Simulation summary

## OH-terminated m-ZrO2(-111) (4.5 bridging OH nm⁻²)
r²SCAN ΔSCF on r²SCAN+rVV10 geometries results
remark: its lab check passed, but had no case like this
core-level O 1s binding energy (interior line, about 5 Å deep, from the vacuum level, calibrated to one measured line): 534.66 eV

## Si(100)-(2×1), with one OH and one H on each dimer, and every OH on the same side of the row, surface O atom (bonded to H and Si, and to Al of the adsorbate; donating an H bond to O; level with the adsorbate-free surface's top heavy atom) beside intact adsorbed AlMe2Cl, coverage 0.85 per nm²
PBEsol ΔSCF on r²SCAN+rVV10 geometries results
remark: its lab check passed, but had no case like this
core-level O 1s binding energy (from the vacuum level of the adsorbate-free surface, calibrated to one measured line): 537.45 eV

## (101)-oriented α-cristobalite SiO2 with a single-silanol surface concentration of 4.9 × 10¹⁴ cm⁻², surface O atom (bonded to Si, and to Sn of the adsorbate; 0.1 Å above the adsorbate-free surface's top heavy atom) beside the adsorbed product of the step O-H* + Sn(NMe2)4 → O-Sn(NMe2)3* + HNMe2, at a coverage of 0.61/nm²
HSE06 ΔSCF on r²SCAN+rVV10 geometries results
remark: its lab check passed, but had no case like this; the product may have lower forms
core-level O 1s binding energy (from the vacuum level of the adsorbate-free surface, calibrated to one measured line): 537.16 eV
core-level O 1s binding-energy shift (relative to the substrate's own line): -0.79 eV

## fluorinated α-Al2O3(0001), with 15.3 bridging F per nm²
PBEsol ΔSCF on r²SCAN+rVV10 geometries results
remark: its lab check passed, but had no case like this
core-level O 1s binding energy (interior line, about 3 Å deep, from the vacuum level, calibrated to one measured line): 538.22 eV

## bare a-InGaZnO4, surface O atom (bonded to Ga and In, and to Si of the adsorbate; 0.1 Å below the adsorbate-free surface's top heavy atom) beside intact adsorbed trisilylamine, at a coverage of 0.86/nm²
HSE06 ΔSCF on r²SCAN+rVV10 geometries results
remark: its lab check passed, but had no case like this; one small patch, and a learned potential made the glass; at best metastable, as a reacted form is lower
core-level O 1s binding energy (from the vacuum level of the adsorbate-free surface, calibrated to one measured line): 536.93 eV
core-level O 1s binding-energy shift (relative to the substrate's own line): 0.88 eV

## clean NiAl(110), O atom (bonded to C and Si, and to Al of the surface) of intact adsorbed SiMe3(OMe), at a coverage of 1.08/nm²
r²SCAN ΔSCF on r²SCAN+rVV10 geometries results
remark: its lab check passed, but had no case like this; the hole is probably overscreened in this small cell
core-level O 1s binding energy (from the Fermi level, calibrated to one measured line): 533.14 eV

## clean m-HfO2(001), surface O atom (bonded to 4 Hf; 2.6 Å below the surface's top heavy atom; one of 4 alike)
HSE06 ΔSCF on r²SCAN+rVV10 geometries results
remark: its lab check passed, but had no case like this; the surface is metastable, as it has a lower form
core-level O 1s binding energy (from the vacuum level, calibrated to one measured line): 536.14 eV
core-level O 1s binding-energy shift (relative to the substrate's own line): 0.09 eV

## clean (0001) surface of ruthenium, O atom (bonded to C, and to Ru of the surface) of intact adsorbed acetic acid, at a coverage of 0.99/nm²
PBEsol ΔSCF on r²SCAN+rVV10 geometries results
core-level O 1s binding energy (from the Fermi level, calibrated to one measured line): 532.24 eV

## (111) surface of iridium with 25% of its fcc hollows occupied by oxygen in a 2×2 superstructure, surface O atom (bonded to Ir, and to C of the adsorbate; 0.7 Å above the adsorbate-free surface's top heavy atom) beside reacted Mo(CO)6 (split into C5MoO5 (on Ir and O) and CO (on Ir)), at a coverage of 0.98/nm²
PBEsol ΔSCF on r²SCAN+rVV10 geometries results
remark: its lab check passed, but had no case like this; other products may be lower
core-level O 1s binding energy (from the Fermi level, calibrated to one measured line): 530.95 eV

## hydroxylated β-Ga2O3(010), with 5.8 terminal OH and 5.8 bridging OH per nm², surface O atom (bonded to H and Ga, and to Mo of the adsorbate; 0.4 Å below the adsorbate-free surface's top heavy atom; one of 2 alike) beside the adsorbed product of the step O-H* + MoO2Cl2 → O-MoO2Cl* + HCl, coverage 0.73 per nm²
r²SCAN ΔSCF on r²SCAN+rVV10 geometries results
remark: its lab check passed, but had no case like this; the product may have lower forms
core-level O 1s binding energy (from the vacuum level of the adsorbate-free surface, calibrated to one measured line): 537.09 eV
core-level O 1s binding-energy shift (relative to the substrate's own line): 1.35 eV
initial-state part of the O 1s shift (relative to the substrate's own line): 0.56 eV
final-state (screening) part of the O 1s shift (relative to the substrate's own line): 0.79 eV

## bare, unpassivated (101) surface of the anatase polymorph of TiO2, surface O atom (bonded to 3 Ti; 0.6 Å below the surface's top heavy atom; one of 6 alike)
PBEsol ΔSCF on r²SCAN+rVV10 geometries results
core-level O 1s binding energy (from the vacuum level, calibrated to one measured line): 535.99 eV
core-level O 1s binding-energy shift (relative to the substrate's own line): 0.32 eV

## NiSi(010) (clean surface, Pnma indexing, b = shortest axis), O atom (in OH; bonded to H, and to Si of the surface) of reacted CF3COOH (split into OH (on Si) and C2F3O (on Ni and Si)), at a coverage of 0.89/nm²
RPBE ΔSCF on r²SCAN+rVV10 geometries results
remark: its lab check passed, but had no case like this; the thin slab distorts; the surface is metastable, as it has a lower form; other products may be lower
core-level O 1s binding energy (from the Fermi level, calibrated to one measured line): 531.26 eV

## HfO2 (amorphous) contacted on both sides by TiN(001), O atom (bonded to 3 Hf at 2.06 to 2.07 Å; 4.1 Å into the amorphous HfO2 from the electrode's outer plane) in a stack
r²SCAN ΔSCF results
remark: atoms' shifts narrowly missed their lab check; one small model of the interface; the stack has a lower, rebuilt form; the oxide's binding energies are probably too high
core-level O 1s binding energy (from the Fermi level, calibrated to one measured line): 531.31 eV